First-principles data

Al2GaP3 in Cc, +3% biaxial strain in the (001) plane by DFT (PBEsol) → computed E_g 1.27 eV
BiSnSbS4 in I-4m2, tetragonal by DFT (PBEsol) → lattice parameter along the a axis 5.580 angstrom, c 11.14 angstrom, D_calc 5.531 g/cm3, average nearest-neighbor distance 2.754 angstrom